DFT results

When Sn on the Y site in cubic yttrium oxide in Ia-3, No. 206 (charge -1, on the Y site with 6 O at 2.28 Å, atom: Y with 6 O at 2.17 to 2.39 Å, 3.6 Å from the defect) is calculated with r2SCAN ΔSCF (remark: such values missed their lab check, which had only other elements), the Y 3d core-level shift relative to the same site in the perfect crystal is -0.47 eV, the Y 3d binding energy minus its site-averaged value in the defect-free lattice is -0.50 eV, the initial-state component of the yttrium 3d XPS chemical shift, referenced to the same crystallographic site in the defect-free host is -0.42 eV and the final-state relaxation contribution to the Y 3d BE shift from the perfect-lattice value at the same site is -0.05 eV.